Calculated properties

formula, symmetry, case, theory, remark, result
m-HfO2, -, "tantalum–aluminum complex (Ta_Hf–Al_Hf), charge +1, spin 1/2, about C1 symmetry, nucleus: Ta with 7 O at 1.95 to 2.24 Å, part of the defect, 4.04 Å from the atom with the most spin", PBEsol on HSE06 geometries, "a lower, rearranged state exists", ∫(ρ↑ − ρ↓) dV over the atom's Voronoi cell -0.001 electrons
4H-SiC, P63mc, "S on C's site next to Ti on Si's site, 4H polytype, charge +1, spin 1/2, on the quasi-cubic site of C and the quasi-cubic site of Si, about Cs symmetry, nucleus: C with 3 Si at 1.83 to 1.87 Å and 1 Ti at 1.97 Å, 1.97 Å from the atom with the most spin", r²SCAN on HSE06 geometries, not fully relaxed, ∫(ρ↑ − ρ↓) dV over the atom's Voronoi cell -0.012 electrons
c-Si, -, "selenium–nitrogen complex (Se_Si–N_Si), charge 0, spin 1/2, about C3v symmetry, nucleus: Se with 3 Si at 2.42 to 2.43 Å, part of the defect, 2.42 Å from the atom with the most spin", DD-PBE0 on HSE06 geometries, the cell is far too small for this state; sensitive to the k-mesh, ∫(ρ↑ − ρ↓) dV over the atom's Voronoi cell 0.027 electrons
zinc-blende GaP, F-43m, "hafnium-on-gallium substitution (Hf_Ga), charge -1, spin 1, about C3v symmetry, nucleus: Hf with 4 P at 2.48 to 2.49 Å, part of the defect and with the most spin", PBEsol on HSE06 geometries, -, ∫(ρ↑ − ρ↓) dV over the atom's Voronoi cell 0.717 electrons
α-Al2O3, R-3c, "hafnium–gallium complex (Hf_Al–Ga_Al), charge 0, spin 1/2, about C3 symmetry, nucleus: Hf with 6 O at 2.04 to 2.09 Å, part of the defect, 2.67 Å from the atom with the most spin", PBEsol on HSE06 geometries, this charge is never the stable one, ∫(ρ↑ − ρ↓) dV over the atom's Voronoi cell 0.195 electrons
monoclinic ZrO2, P2_1/c, "titanium–lanthanum complex (Ti_Zr–La_Zr), charge 0, spin 1/2, about C1 symmetry, nucleus: La with 7 O at 2.24 to 2.50 Å, part of the defect, 4.49 Å from the atom with the most spin", DD-PBE0 on HSE06 geometries, "a lower, rearranged state exists", ∫(ρ↑ − ρ↓) dV over the atom's Voronoi cell 0.009 electrons
zinc-blende Si0.5Ge0.5, -, "iron-on-silicon substitution (Fe_Si), an ordered alloy, charge 0, spin 2, about C3v symmetry, nucleus: Si with 4 Ge at 2.38 to 2.41 Å, 3.96 Å from the atom with the most spin, mean of 6 alike", DFT-HSE06, -, ∫(ρ↑ − ρ↓) dV over the atom's Voronoi cell 0.026 electrons; l = 0 projected spin population in the atom's PAW sphere 0.002 electrons; atomic p spin population ρp (PAW sphere) 0.008 electrons; atomic d spin population ρd (PAW sphere) 0.001 electrons
zinc-blende GaAs, -, "titanium-on-gallium substitution (Ti_Ga), charge 0, spin 1/2, about D2d symmetry, nucleus: Ti with 4 As at 2.51 to 2.52 Å, part of the defect and with the most spin", r²SCAN on HSE06 geometries, -, ∫(ρ↑ − ρ↓) dV over the atom's Voronoi cell 0.964 electrons
zircon-type HfSiO4, -, "iron-on-hafnium substitution (Fe_Hf), charge +1, spin 7/2, about C1 symmetry, nucleus: Hf with 8 O at 2.06 to 2.30 Å, 3.84 Å from the atom with the most spin", DFT-HSE06, -, ∫(ρ↑ − ρ↓) dV over the atom's Voronoi cell -0.011 electrons; atomic p spin population ρp (PAW sphere) -0.001 electrons; atomic d spin population ρd (PAW sphere) -0.011 electrons
ordered Hf0.5Zr0.5O2, Pc, "silicon–scandium complex (Si_Hf–Sc_Hf), polar orthorhombic phase, Hf and Zr in alternate (001) planes, charge 0, spin 1/2, about C1 symmetry, nucleus: Sc with 7 O at 2.04 to 2.80 Å, part of the defect, 2.8 Å from the atom with the most spin", r²SCAN on HSE06 geometries, "a lower, rearranged state exists", ∫(ρ↑ − ρ↓) dV over the atom's Voronoi cell -0.002 electrons